Computed values

compound	symmetry	case	functional	remark	bulk modulus [GPa]
Rh<sub>2</sub>Si<sub>2</sub>Sr	I4/mmm	-	PET-OMat-S (machine-learned potential)	-	79
CrRh6Ag	P4/mmm	-	SevenNet-l3i5 (machine-learned potential)	-	260
CoNiRuV	Pmmm	-	PET-OMat-S (machine-learned potential)	-	226
ordered Cs<sub>0.5</sub>Rb<sub>0.5</sub>BaP	P-4m2	-	PBEsol	-	23
Zn2HfPbO6	R3	-	SevenNet-0 (machine-learned potential)	-	141
Hg3STe2	Imm2	-	PET-OMat-S (machine-learned potential)	-	37
ordered NbMnNiAl<sub>0.75</sub>Ga<sub>0.25</sub>	P-43m	-	PBEsol	-	207
SeTe<sub>3</sub>Zr	Ama2	-	SevenNet-l3i5 (machine-learned potential)	-	19
Cs<sub>2</sub>FeO<sub>6</sub>Se<sub>2</sub>	R-3m	-	PBEsol	-	47
Ir<sub>2</sub>NiRu<sub>5</sub>	R-3m	-	MACE-MPA-0 (machine-learned potential)	-	316
Bi3SbSeTe5	R3m	-	PET-OMat-S+D3(BJ) (machine-learned potential)	-	34
Al<sub>2</sub>Ga<sub>3</sub>Hf<sub>3</sub>	Pmmm	on the lattice of Ti3Ga3Al2	r²SCAN	-	183
ordered Hf<sub>0.75</sub>Ti<sub>0.25</sub>Fe	P4/mmm	-	PBEsol	-	192
AlB4NP4	R3m	-	MACE-MPA-0 (machine-learned potential)	-	149
Cu<sub>2</sub>LaNaP<sub>2</sub>	P-3m1	-	PET-OMAD-S (machine-learned potential)	-	51
lithium uranate (Li<sub>2</sub>UO<sub>4</sub>)	Cmmm	-	revPBE0	doubtful: it relaxed to a cell whose proportions differ from the given one's by over 8%	45
Ag<sub>12</sub>AuGa<sub>3</sub>	Fmm2	-	PET-MAD-S 1.6 (machine-learned potential)	-	85
Ge<sub>2</sub>NbO<sub>6</sub>	P-31m	-	MACE-MPA-0 (machine-learned potential)	-	187
Mg<sub>4</sub>P<sub>3</sub>Rb	R-3m	-	MACE-MPA-0 (machine-learned potential)	-	45
UGeS	P4/nmm	-	PBEsol	-	112
NbSn<sub>2</sub>Te<sub>8</sub>Ti	P3m1	-	rVV10	-	33
C<sub>18</sub>H<sub>14</sub>N<sub>2</sub>O<sub>2</sub>Se<sub>2</sub>	P2<sub>1</sub>/c	-	r2SCAN+D3(BJ)	-	15
GeHfO<sub>7</sub>Sr<sub>3</sub>	I4mm	-	MACE-MPA-0+D3(BJ) (machine-learned potential)	-	141
AsSe<sub>4</sub>Y<sub>5</sub>	Immm	-	MACE-MPA-0 (machine-learned potential)	-	76
Cr<sub>2</sub>Hf<sub>3</sub>In<sub>3</sub>	Immm	-	r²SCAN	not the ground state	97
Al<sub>5</sub>CoFe<sub>4</sub>	P4/mmm	-	EAM (force field)	-	89
ScBiO4	Cmmm	-	MACE-MPA-0 (machine-learned potential)	-	141
CGe<sub>5</sub>Si<sub>8</sub>	R3m	-	SevenNet-0 (machine-learned potential)	-	76
Al<sub>4</sub>Ni<sub>3</sub>Ru<sub>2</sub>W	P4mm	-	SevenNet-0 (machine-learned potential)	-	207
GaI<sub>4</sub>In<sub>2</sub>Li	P2/m	-	PBEsol	-	19
AlCuScZn	F-43m	-	r²SCAN	-	107
Li<sub>3</sub>Ru<sub>2</sub>Y	P6/mmm	-	r²SCAN	-	70